According to r2SCAN, Fe₂CrSi (space group Fm3̄m) has a spacing between the uppermost valence band and the next one of like spin of 0.28 eV.

According to r2SCAN+U, SrV₄O₉ (space group P4/n) has a spacing between the uppermost valence band and the next one of like spin of 0.00 eV.